NaHgIn (space group P-6m2, no. 187); r²SCAN; ρ_calc: 7.52 g/cm3; decomposition energy (negative if stable): -6 meV/atom; N(E_F): 0.28 per eV per atom
Sc2ZrO5 (space group Cmc21, no. 36); r²SCAN; ρ_calc: 4.02 g/cm3; decomposition energy (negative if stable): 22 meV/atom; E_coh: 7.27 eV atom⁻¹